According to DFT (PBEsol), TiMgCl6 [P-3] (remark: doubtful) has a directionally averaged hole effective mass (harmonic mean) of 2.820 mₑ. At the vdW-DF-C09 level, InK3H2F4 [C2/m] (remark: doubtful) shows a directionally averaged hole effective mass (harmonic mean) of 3.986 mₑ.